## m-ZrO2, nearest-neighbor Y(Zr)–Y(Zr) pair, charge -1, spin 1/2, about C1 symmetry, nucleus: Zr with 7 O at 2.06 to 2.24 Å, 2.12 Å from the atom with the most spin
PBEsol on HSE06 geometries results
remark: this charge is never the stable one; the isotropic part lacks core polarization
Zr-91 spin-dipolar hyperfine constant A_dip (A∥ = A_iso + 2A_dip): 0.31 MHz

## HfZrO4 [Pc], Y on Zr's site next to interstitial H, polar orthorhombic phase, Hf and Zr in alternate (001) planes, charge -1, spin 1/2, about C1 symmetry, nucleus: Zr with 7 O at 2.04 to 2.31 Å, 3.55 Å from the atom with the most spin
PBEsol on HSE06 geometries results
remark: hardly checked against measurements for such a metal; this charge is never the stable one; the orbital term is left out, and may be large; the isotropic part lacks core polarization
Zr-91 spin-dipolar hyperfine constant A_dip (A∥ = A_iso + 2A_dip): -0.79 MHz